{"formula": "Y4PtCu3", "sg": "Pmm2", "xc": "DFT (LDA)", "net magnetization [Bohr magnetons per atom]": 0.00}
{"formula": "niobium hydride (NbH)", "sg": "Cccm", "xc": "DFT-r2SCAN", "elongation of the Wulff shape": 1.02, "Wulff shape flatness": 1.08, "fractional area of the dominant set of symmetry-equivalent faces on the Wulff polyhedron [%]": 38.5, "weighted surface energy γ̄ (Wulff shape) [J/m2]": 2.09, "energy of formation of a 5 nm nanocrystal [eV atom⁻¹]": -0.109, "sphericity of the equilibrium crystal shape": 0.95}